Calculated properties

With DFT (PBE), we obtain for the RuIn3 (001) surface (space group P42/mnm) (7.2 Å film) (remark: doubtful: it includes the strain energy of another functional's geometry) a surface energy of 1.25 J/m².

With PBE+D3(BJ), we obtain for As substituting for S (AsS) (site 1 of 3) in WMoS3Te (space group P3m1) (1 in 12) a calculated widest gap near the Fermi level of 0.305 eV and a calculated gap between filled and empty levels of 0.000 eV.

Calculations on the neutral Ti vacancy (VTi) (site 1 of 2) in HfZrTi2N4 (space group I-4m2) (32-atom cell) with DFT (PBE) yield a density of states within about 0.4 eV of the Fermi level of 0.363 states/eV per atom.

Calculations on the (11-20) surface of WN (tungsten mononitride) (space group P63mc) (5.8 Å film) with DFT (PBEsol) yield a mean distance to the nearest neighbour of 1.954 Å, a distance between the film's outermost nuclei of 4.504 Å and a shortest distance between two atoms of 1.913 Å.